Calculated properties

At the r²SCAN level, neutral antisite Mn on the Y sublattice in Y2MnNiO6 (space group C2/m, monoclinic) (40-atom cell, chemical potentials of the pure elements) shows an E_f of 5.8 eV.
According to PET-OMAD-S (machine-learned potential), a neutral Cu antisite on the Pt site (CuPt) in PtPd6Cu (space group P4/mmm) (vs. pure elements, 32 atoms/cell) has an E_f of -0.1 eV.
At the r²SCAN level, a neutral Cu vacancy (VCu) (next to 2 Au and 10 Cu) in AuCu5 (space group P-62m) (copper-rich, 36 atoms/cell) (remark: doubtful) shows an E_f of 0.9 eV.
At the HSE level, neutral O at an interstitial site (O(i)) in Ag2Sn3GeTe6 (space group P-1) (vs. pure elements, 36 atoms/cell) (remark: doubtful: it includes the strain energy of another functional's geometry) shows an E_f of -0.5 eV.
At the r²SCAN level, a neutral Nb vacancy in ScNbPd6 (space group P4/mmm) (32-atom cell, from the pure elements) shows an E_f of 1.8 eV.
At the PET-OMat-S (machine-learned potential) level, a neutral P vacancy (VP) in RbMnP (space group P4/nmm) (vs. pure elements, 24 atoms/cell) shows an E_f of 3.4 eV.
According to SevenNet-l3i5 (machine-learned potential), a neutral O interstitial in Zr5CSb3 (space group P63/mcm) (36-atom cell, from the pure elements) has an E_f of -1.6 eV.
At the MACE-MPA-0+D3(BJ) (machine-learned potential) level, a neutral O vacancy (VO) (next to 1 Hf and 2 Sn) in HfSnO4 (space group I-4m2) (vs. pure elements, 30 atoms/cell) shows an E_f of 4.5 eV.
At the LDA level, a neutral Se vacancy (VSe) (site 2 of 3) in Ga4Se3S (space group C2/m) (vs. pure elements, 32 atoms/cell) (remark: doubtful: it includes the strain energy of another functional's geometry) shows an E_f of 3.0 eV.
At the WC level, a neutral Fe vacancy (VFe) in CaFe2Al3 (space group Cmcm) (vs. pure elements, 24 atoms/cell) (remark: doubtful: it includes the strain energy of another functional's geometry) shows an E_f of 1.7 eV.
According to GGA-PBEsol, a neutral Fr vacancy (VFr) in Fr2AgBiCl6 (space group Fm-3m) (vs. pure elements, 30 atoms/cell) has an E_f of 4.1 eV.
According to LDA, a neutral O vacancy (VO) (site 3 of 8) in ZrTi2GeO8 (space group Cm) (vs. pure elements, 36 atoms/cell) (remark: doubtful: it includes the strain energy of another functional's geometry) has an E_f of 5.4 eV.
At the HSE level, a neutral H interstitial in Au8Cu3 (space group C2/m) (33-atom cell, Cu-rich) (remark: doubtful: it includes the strain energy of another functional's geometry) shows an E_f of 0.8 eV.
At the GGA-PBEsol level, a neutral In interstitial in RuIn2 (space group P4/mmm) (24-atom cell, In-rich) shows an E_f of 1.6 eV.
At the HSE level, a neutral S vacancy (next to 5 Ca and 1 Sr) in SrCa4S5 (space group C2/m) (30-atom cell, from the pure elements) (remark: doubtful: it includes the strain energy of another functional's geometry) shows an E_f of 5.1 eV.
According to GGA-PBEsol, a neutral B vacancy (VB) (site 2 of 2) in In2BAs3 (space group P3m1) (vs. pure elements, 48 atoms/cell) (remark: doubtful) has an E_f of -1.0 eV.
According to LDA, neutral interstitial H (H(i)) in KSrRhH6 (space group F-43m) (vs. pure elements, 36 atoms/cell) (remark: doubtful: it includes the strain energy of another functional's geometry) has an E_f of 1.2 eV.
At the r²SCAN+D3(BJ)-ATM level, a neutral Cu vacancy (VCu) (next to 12 Cu) in Cu7In (space group Fm-3m) (indium-rich, 32 atoms/cell) shows an E_f of 1.3 eV.
According to SevenNet-0 (machine-learned potential), a neutral Se vacancy (VSe) (site 2 of 2) in Sc5BiSe4 (space group Immm) (vs. pure elements, 30 atoms/cell) has an E_f of 3.9 eV.
At the PET-OMAD-S (machine-learned potential) level, a neutral Ba vacancy (VBa) (site 1 of 2) in Ba6IrPtAu2 (space group R3) (vs. pure elements, 30 atoms/cell) shows an E_f of 2.2 eV.
At the r²SCAN-L level, a neutral Al vacancy (VAl) in Mg2CoAl3 (space group P6_3/mmc) (vs. pure elements, 36 atoms/cell) (remark: doubtful: it includes the strain energy of another functional's geometry) shows an E_f of 1.2 eV.
At the vdW-DF-cx level, a neutral As antisite on the Fe site (AsFe) in FeZrAs2 (space group P4/nmm) (vs. pure elements, 32 atoms/cell) (remark: doubtful: it includes the strain energy of another functional's geometry) shows an E_f of 2.7 eV.
At the optB88-vdW level, neutral B at an interstitial site (B(i)) in CaPd2P2 (space group P2/m) (vs. pure elements, 30 atoms/cell) (remark: doubtful: it includes the strain energy of another functional's geometry) shows an E_f of 2.2 eV.
According to GGA-PBEsol, a neutral Ge vacancy (VGe) (4-fold site) in LaPtGe2 (space group P2_1/m) (vs. pure elements, 32 atoms/cell) has an E_f of 1.8 eV.